First-principles data

Calculations on the [Pb(HO2)(OH)(H2O)2] species in an aqueous medium (distorted seesaw, singlet, ligand bound by 1 O, protonated at O; ligand, in any protonation state: peroxide) with ωB97M-V/SMD//B3LYP-D4 with no outer waters yield an energy of the highest occupied molecular orbital of -8.841 eV, a LUMO energy (may be a diffuse state) of 0.762 eV, a continuum solvation energy of -156.3 kJ mol⁻¹ and a μ of 10.59 D.
Calculations on untwisted double-layer MoS2 with staggered AbA BcB stacking order (anions in capital letters, lowest plane first, field D/ε0 applied along the stacking axis, positive bottom to top, atoms not allowed to move, steps give the vacuum over the slab relative to that under it, omitting the drop the field alone would produce) with r²SCAN+rVV10 (remark: not checked against measurements) yield a potential step at an applied field of -2 V/nm of -2100.1 mV, a potential step at an applied field of -1 V/nm of -1077.2 mV, a potential step at an applied field of -0.4 V/nm of -463.5 mV, a potential step at an applied field of 0 V/nm of -54.3 mV, a potential step at an applied field of 0.4 V/nm of 354.9 mV and a potential step at an applied field of 1 V/nm of 968.4 mV.
Calculations on a C atom (in C12H29HfO4; bonded to 3 H and C; one of 8 alike) of reacted Hf(OiPr)4 (turned into C12H29HfO4 (with H from the slab, on O)) on α-cristobalite SiO2 (101) with silanol number αOH = 4.9 nm⁻² (single silanols) (adsorbate coverage of 0.61 per nm²) with HSE06 ΔSCF on r²SCAN+rVV10 geometries (remark: its lab check passed, but had no case like this; other products may be lower) yield a C 1s binding energy (referenced to the vacuum level of the adsorbate-free surface, calibrated to one measured line) of 289.88 eV.
Calculations on a Ga dangling bond backed by two As atoms and one O atom near the Al2O3 interface with the cation-terminated (001) face of In0.5Ga0.5As (0.5 Å into the In0.5Ga0.5As from interface 1, the upper cation-terminated (001) face of In0.5Ga0.5As against Al2O3, total charge +1, reaction: Ga-H + H in a bond of the channel → bare Ga + H2) with r2SCAN (remark: one path at one site in one model; the bonds that change differ from those named; not checked against measurements) yield a transition state (TS) energy with the zero set at the non-interacting neutral dangling bond, gas-phase H2 and In0.5Ga0.5As valence-band-edge hole of 0.50 eV.
With optB88-vdW//r²SCAN+rVV10, we obtain for the reaction MoO2(acac)2 → C10H13MoO6* + H* (by C-H scission; MoO2(acac)2 = bis(acetylacetonato)dioxomolybdenum) at a full inhibitor layer of butanethiol (bound by BuSH → C4H9S* + ½ H2; 5.9 per nm²), less one molecule per cell, on clean Mo(110) (surface cell area 1.54 nm²) (remark: not checked against measurements; an unconfirmed saddle) an ETS relative to the separated reactants of 0.63 eV, an activation energy Ea referenced to the adsorbed state of 1.62 eV and an increase in TS energy caused by the inhibitor, relative to the uninhibited surface, each at its best site of 6.36 eV.
With ωB97X-D3(BJ), we obtain for the transition state of the gas-phase ligand exchange Si(CH3)3(N(CH3)2) + BH3 → SiH(CH3)3 + BH2N(CH3)2 (singlet reaction channel) a breaking silicon–nitrogen bond distance of 2.45 Å, a Mayer bond order of the breaking Si–N bond of 0.21, a breaking boron–hydrogen bond distance of 1.35 Å, a Mayer bond order of the breaking B–H bond of 0.42, a length of the developing silicon–hydrogen bond of 1.59 Å and a Mayer's bond order for the nascent silicon-hydrogen bond of 0.51.
With r²SCAN+rVV10, we obtain for the etch step (*Si)Ge(OH)3 + HCl(g) → *SiH + GeCl(OH)3(g) (HCl breaking the last Ge-Si back bond) on Si(111), with one H on each top Si atom (1.15 nm² cell) (remark: this method missed its lab check on barriers) a forward barrier from the adsorbed state of 1.64 eV, a TS energy relative to isolated reactants of 1.18 eV and a backward barrier from the surface-bound products of 1.59 eV.
With HSE06 ΔSCF on r²SCAN+rVV10 geometries, we obtain for a C atom (in C5H7O2; bonded to O and 2 C; one of 2 alike) of reacted acetylacetone (enol) (split into C5H7O2 (on Hf) and H (on O)) on monoclinic HfO2(-111) hydroxylated to 2.3 bridged and 2.3 terminal OH groups/nm² (adsorbate coverage of 0.76 per nm²) (remark: its lab check passed, but had no case like this; other products may be lower; less sure, as electrons probably drifted into a level that the hole pulls down) a C 1s binding energy (referenced to the vacuum level of the adsorbate-free surface, calibrated to one measured line) of 292.46 eV.